{"compound": "Pb4Se5Tl", "space_group": "I4/mmm", "method": "r²SCAN, from the Fermi surface", "average plasma frequency [eV]": 2.40}
{"compound": "Hf4N4Y", "space_group": "I4/m", "method": "r²SCAN, from the Fermi surface", "average plasma frequency [eV]": 4.24}
{"compound": "Y2PdSe", "space_group": "Cmcm", "method": "r²SCAN+rVV10, from the Fermi surface", "average plasma frequency [eV]": 3.05}
{"compound": "Ir2Si3", "space_group": "P6_3/mmc", "method": "r²SCAN, from the Fermi surface", "average plasma frequency [eV]": 5.86}
{"compound": "BiS8Sb4", "space_group": "F-43m", "method": "r²SCAN+rVV10, from the Fermi surface", "average plasma frequency [eV]": 1.08}
{"compound": "Ca3YTi4O12", "space_group": "Pm", "method": "r²SCAN+rVV10, from the Fermi surface", "average plasma frequency [eV]": 2.04}
{"compound": "Ca2PtZn", "space_group": "Amm2", "method": "r²SCAN, from the Fermi surface", "average plasma frequency [eV]": 4.28}
{"compound": "Ge2LaNi", "space_group": "Cmcm", "method": "r²SCAN, from the Fermi surface", "average plasma frequency [eV]": 4.18}